Compound & Space group & Case & Theory & Remark & Energy of formation [eV] \\
\hline
Cs$_4$H$_3$Br & Pmmm & neutral Br vacancy, 32 atoms per supercell, pure elements as reference & r²SCAN & - & 4.4 \\
Ga$_6$Rh$_4$Sr & P$\bar{6}$m2 & neutral interstitial Sr, 33 atoms per supercell, pure elements as reference & r²SCAN & - & 4.3 \\
ZnHgMg$_2$Te$_4$ & Pm & neutral interstitial Mg, 32 atoms per supercell, pure elements as reference & PET-MAD-S 1.6 (machine-learned potential) & - & -0.4 \\
PdAg2 & Pnma & neutral Ag vacancy (site 1 of 2), 36-atom cell, Pd-rich & HSE06 & doubtful: it includes the strain energy of another functional's geometry & 0.9 \\
Sr3NiAl3Ge2 & P31m & neutral Al vacancy, 27-atom cell, from the pure elements & PBEsol & - & 1.4 \\
NiPtCo$_2$ & P4/mmm & neutral interstitial O atom, 32 atoms per supercell, pure elements as reference & PBEsol & - & -0.5 \\
kaliochalcite (KH$_3$Cu$_2$S$_2$O$_{10}$) & - & neutral O vacancy (site 4 of 4), 36 atoms per supercell, pure elements as reference & PBEsol & - & 2.8 \\
Rh$_2$CaGeP & I4mm & neutral Ca vacancy, 25 atoms per supercell, pure elements as reference & r²SCAN & - & 2.8 \\
SnGeSeTe & Pm & neutral Se-on-Te antisite, 32 atoms per supercell, pure elements as reference & r²SCAN & doubtful: it includes the strain energy of another functional's geometry & -0.3 \\
Pt$_8$Ba$_2$As & Cm & neutral As-on-Pt antisite (next to 1 As), 33 atoms per supercell, pure elements as reference & PBEsol & - & -0.2 \\
PdZrMg & P31m & neutral interstitial B atom, 27 atoms per supercell, pure elements as reference & PBEsol & - & -0.1 \\
Ga$_2$PtCo$_2$IrMn$_2$ & P$\bar{4}$m2 & neutral Ir-on-Co antisite (site 2 of 2), 32 atoms per supercell, pure elements as reference & BEEF-vdW & doubtful: it includes the strain energy of another functional's geometry & -0.1 \\
InNi$_4$Y & F$\bar{4}$3m & neutral In vacancy, 24 atoms per supercell, pure elements as reference & PBEsol & - & 1.7 \\
CaRu6P4 & P-6m2 & neutral Ru vacancy (11-fold site), 33-atom cell, from the pure elements & PBEsol & - & 1.9 \\
ZnPd$_6$Mo & P4/mmm & neutral interstitial B atom, 32 atoms per supercell, pure elements as reference & HSE06 & doubtful: it includes the strain energy of another functional's geometry & 0.0 \\
ZnCuY$_2$As$_2$O$_2$ & P$\bar{4}$m2 & neutral Zn vacancy, 32 atoms per supercell, pure elements as reference & r²SCAN & - & 1.9 \\
AgTaS$_2$ & P6$_3$/mmc & neutral Ag vacancy, 32 atoms per supercell, pure elements as reference & r²SCAN & - & 0.0 \\
GaV$_4$MgC$_2$ & P$\bar{6}$m2 & neutral C vacancy, 32 atoms per supercell, pure elements as reference & PBEsol & - & 3.1 \\
In4NAs3 & P-4m2 & neutral N interstitial, 32-atom cell, from the pure elements & r²SCAN & - & 0.7 \\
AlGaSc$_2$N$_4$ & Pm & neutral Al-on-Sc antisite (site 1 of 2), 32 atoms per supercell, pure elements as reference & r2SCAN+D3(BJ) & - & 0.7 \\
Ir$_7$Nb & Fm$\bar{3}$m & neutral interstitial C atom, 32-atom cell, Ir-rich growth conditions & PBEsol & - & 2.0 \\
Sn$_3$AuCa$_3$Ge$_2$ & P31m & neutral Ge vacancy, 27 atoms per supercell, pure elements as reference & MACE-MPA-0 (machine-learned potential) & - & 0.5 \\
PdAu2Zn2 & R-3m & neutral Au-on-Zn antisite, 35-atom cell, from the pure elements & r²SCAN & - & 0.8 \\
Ir$_5$Sr$_2$Ge$_4$ & Fmmm & neutral Sr vacancy, 33 atoms per supercell, pure elements as reference & HSE06 & doubtful: it includes the strain energy of another functional's geometry & 3.5 \\
AuAg2 & I41/amd & neutral Ag vacancy (next to 8 Ag and 4 Au), 24-atom cell, Ag-rich & HSE06 & doubtful: it includes the strain energy of another functional's geometry & 0.8 \\
Ba$_4$SbSe$_2$Br & I4/mmm & neutral Br vacancy, 32 atoms per supercell, pure elements as reference & PET-OMat-S+D3(BJ) (machine-learned potential) & - & 4.5 \\
Pb$_4$Se$_3$Te & C2/m & neutral Se vacancy (site 2 of 3), 32 atoms per supercell, pure elements as reference & r2SCAN+rVV10 & - & 2.7 \\
Y$_2$FrF$_7$ & Cmmm & neutral F vacancy (site 3 of 3), 30 atoms per supercell, pure elements as reference & r²SCAN & - & 6.8 \\
Mo$_4$W$_3$ & I4/mmm & neutral Mo vacancy (site 2 of 2), 35-atom cell, Mo-rich growth conditions & MS-PBEl & doubtful: it includes the strain energy of another functional's geometry & 3.5 \\
Al$_5$GaIn$_2$N$_8$ & Cm & neutral Ga-on-In antisite (site 1 of 2), 32 atoms per supercell, pure elements as reference & r2SCAN+rVV10 & - & -1.4 \\
Y8ZnTe4Se3 & R-3m & neutral Zn-on-Y antisite (next to 2 Se, 3 Te and 1 Zn), 32-atom cell, from the pure elements & r²SCAN & - & 2.2 \\
Al$_2$Mo$_3$Nb$_3$C$_4$ & P3m1 & neutral Mo vacancy (site 1 of 3), 48 atoms per supercell, pure elements as reference & PBEsol & - & 1.3 \\